r2SCAN+rVV10 predicts that NbSnTe3Se (Pm) has an a-axis lattice constant of 6.486 Å, a unit-cell parameter b of 3.796 Å, a unit-cell edge length c of 7.285 Å, a ρ_calc of 6.239 g/cm³, a mean NN distance of 2.744 Å and a mean nearest-neighbor distance d_NN(Te) of 2.831 Å.

AM05 gives Hf2TaZr3GaBi2 (Amm2) an electronic density of states near the Fermi level (within about 0.4 eV) of 0.626 states/eV per atom.

MACE-MPA-0 (machine-learned potential) gives a neutral native platinum interstitial (Pt_{i}) in PtSc6Sn2 (#157) (27-atom cell, μ_i = μ_i(pure element)) a ΔE_f of -0.9 eV.

HISS+SOC predicts that ReWCr10 (P-1) has an electronic density of states near the Fermi level (within about 0.4 eV) of 0.400 states/eV per atom.

r2SCAN+SOC gives strontium substituting for sodium (Sr_{Na}) in Ag2AlF6Na (#148) (1/4 substitution) a substitutional energy of -1.4 eV.

SevenNet-l3i5 (machine-learned potential) gives neutral antisite nitrogen on the arsenic sublattice (N_{As}) in AlAsGa3N3 (#8) (32-atom cell, μ_i = μ_i(pure element)) a ΔE_f of -1.9 eV.

r2SCAN-L predicts that AgCu9 (#47) has an electronic density of states near the Fermi level (within about 0.2 eV) of 0.288 states/eV per atom.

HSE06 predicts that lithium substituting for copper (Li_{Cu}) in CuGeSr (#187) (1/8 substitution) has an electronic density of states near the Fermi level (within about 0.4 eV) of 0.461 states/eV per atom.

r2SCAN+D3(BJ) predicts that the (110) face of Ag7Al3 (#25) (4.7 Å thick) (remark: doubtful) has an electronic density of states near the Fermi level (within about 0.2 eV) of 0.304 states/eV per atom.

optB86b-vdW gives the (11-20) face of NiRu3 (#187) (4.0 Å thick) an electronic density of states near the Fermi level (within about 0.2 eV) of 1.616 states/eV per atom.

PBEsol predicts that Al5As4P (#44) (remark: doubtful) has an average high-frequency dielectric constant of 9.308 and a static refractive index n(0) averaged over directions of 3.051.

r2SCAN predicts that a neutral tantalum-site vacancy (V_{Ta}) in AlPd6Ta (#123) (32-atom host supercell) has an average outward breathing displacement of the defect's nearest neighbours of 0.029 Å and a largest host-atom relaxation distance of 0.058 Å.

PBEsol predicts that AuBaSiZn2 (#107) has a compression modulus of 73 GPa.

r2SCAN gives the (110) face of Cu2MoTi3 (#123) (6.7 Å thick) a surface energy of 2.1 J/m².

HSE06 gives neutral antisite germanium on the iodine sublattice (Ge_{I}) (next to 1 Ge and 2 Sr) in a sheet of Ge2I6Sr (27-atom host supercell) a calculated highest occupied to lowest unoccupied eigenvalue gap of 1.405 eV, a total spin moment per cell of 3 μ_B and a largest single-site spin moment (m_max) of 0.873 μ_B.

MACE-MPA-0 (machine-learned potential) predicts that a neutral lanthanum-site vacancy (V_{La}) in IrLa6O12 (#148) (38-atom cell, μ_i = μ_i(pure element)) has a ΔE_f of 11.1 eV.

MACE-MPA-0 (machine-learned potential) predicts that Al2CuNi2Ti (#38) has a volume per atom of 13 Å³ per atom.

r2SCAN+rVV10 predicts that gallium substituting for silicon (Ga_{Si}) (site 7 of 7) in GeSi13 (#8) (1/65 substitution) (remark: doubtful) has a substitutional energy of 0.5 eV.

r2SCAN gives the (100) face of Ni5Ta (#12) (7.6 Å thick) a surface energy of 2.6 J/m².

PBEsol predicts that neutral antisite silicon on the palladium sublattice (Si_{Pd}) (5-fold site) in AlPd3Si4Sr2 (#115) (30-atom cell, μ_i = μ_i(pure element)) has a ΔE_f of 0.9 eV.

r2SCAN gives a neutral Hf-on-Pt antisite in Hf6PtSn (Pm-3) (32-atom cell) an electronic density of states near the Fermi level (within about 0.4 eV) of 1.040 states/eV per atom.

HSE06 predicts that a neutral Fe vacancy in CaFe4Al8 (I4/mmm) (26-atom cell) has an electronic density of states near the Fermi level (within about 0.4 eV) of 0.304 states/eV per atom, a spin polarization near the Fermi level of -24.33 %, a total spin moment per cell of 16.91 μ_B and a largest single-site spin moment (m_max) of 2.761 μ_B.

r2SCAN+rVV10 predicts that iron substituting for vanadium (Fe_{V}) in Ba2S4V (#139) (1/5 substitution) has an electronic density of states near the Fermi level (within about 0.4 eV) of 0.348 states/eV per atom, a spin polarization near the Fermi level of 60.98 %, a total spin moment per cell of 7.879 μ_B and a largest single-site spin moment (m_max) of 3.738 μ_B.

rVV10 gives a sheet of Te2As2Se (R-3m) (2 layers) an electron affinity χ of 4.5 eV.

r2SCAN predicts that Al4As2PSb (#38) has an a-axis lattice constant of 4.065 Å, a unit-cell parameter b of 8.145 Å and a unit-cell edge length c of 11.51 Å.

HSE06 predicts that the (010) face of Ba2O5Y2 (#12) (4.3 Å thick) has an electron affinity χ of 0.8 eV.

vdW-DF2 predicts that strontium substituting for calcium (Sr_{Ca}) (8-fold site) in Ag5Ca4Mg (#123) (1/16 substitution) (remark: doubtful: it includes the strain energy of another functional's geometry) has a substitutional energy of 0.2 eV.

PET-MAD-S 1.6 (machine-learned potential) predicts that Pt substituting for Nb in WC-type NbN (P-6m2) (1 in 18) has a substitutional energy of 5.2 eV.

r2SCAN gives indium substituting for tin (In_{Sn}) (site 2 of 3) in La2Pd3Sn4Ti (#21) (1/12 substitution) an electronic density of states near the Fermi level (within about 0.4 eV) of 0.517 states/eV per atom.

HSE06 predicts that a neutral Ge-on-Li antisite (site 2 of 2) in Li2PbGeCl6 (R3) (40-atom cell, from the pure elements) has a ΔE_f of 5.2 eV.

PBEsol predicts that AsTe2Tl (#160) has an enthalpy of formation of -0.1 eV per atom.

PBEsol predicts that CdLiRbSe2 (#119) has a compression modulus of 24 GPa.